First-principles data

Q: What does r2SCAN+U give for trigonal MgMn6Nb4O18 (magnesium manganese niobium oxide) [P3]?
A: The E_form is -2.56 eV atom⁻¹.

Q: What does r2SCAN+rVV10 give for monoclinic CuCoMnSe3 (copper cobalt manganese selenide) [P21/m]?
A: The E_form is -0.39 eV atom⁻¹.

Task: estimate the r2SCAN+rVV10 result for tetragonal In3SbTe2 [I4/mmm].
Answer: E_form -0.31 eV atom⁻¹

Task: estimate the r2SCAN+rVV10 result for Na6BaI8 [Fm-3m].
Answer: E_form -1.56 eV atom⁻¹

Task: estimate the r2SCAN result for MgMnP [P4/nmm].
Answer: E_form -0.57 eV atom⁻¹

Q: What does r2SCAN give for BaMgSiS4 [P21/m]?
A: The E_form is -1.53 eV atom⁻¹.

Q: What does r2SCAN give for orthorhombic BaPt3As (barium platinum arsenide) [Cmcm]?
A: The E_form is -0.72 eV atom⁻¹.

Task: estimate the r2SCAN result for cubic Ra2YbNbO6 (radium ytterbium niobium oxide) [Fm-3m].
Answer: E_form -3.23 eV atom⁻¹

Q: What does r2SCAN+rVV10 give for trigonal FrRbAg2Te2 (francium rubidium silver telluride) [P-3m1]?
A: The E_form is -0.74 eV atom⁻¹.

Task: estimate the r2SCAN+rVV10 result for triclinic C9H10N6O9Zn [P-1].
Answer: E_form -0.37 eV atom⁻¹

Task: estimate the r2SCAN result for tetragonal intermetallic Ti3PdIn4 [P4/mmm].
Answer: E_form -0.33 eV atom⁻¹

Q: What does r2SCAN give for monoclinic Ca2Mg2PuN4 (calcium magnesium plutonium nitride) [C2/m]?
A: The E_form is -1.16 eV atom⁻¹.

Task: estimate the r2SCAN result for La3MgIn2 [P4/mmm].
Answer: E_form -0.47 eV atom⁻¹

Q: What does r2SCAN+U give for cubic Cs2PuBr6 (cesium plutonium bromide) [Fm-3m]?
A: The E_form is -1.90 eV atom⁻¹.
In experiments on it, the formation enthalpy is -1697.4 kJ/mol (single crystal, 298.15 K).

Task: estimate the r2SCAN+U result for Ca2FeTa2O8 [C2/c].
Answer: E_form -3.02 eV atom⁻¹

Q: What does r2SCAN+rVV10 give for RaSbO2At [Cmcm]?
A: The E_form is -1.96 eV atom⁻¹.